Computed values

## tetragonal SrHgBr4 (space group I4_1/a, No. 88)
the RPA on the volume (on PBEsol's orbitals) results
RPA atomic volume: 31.59 Å³/atom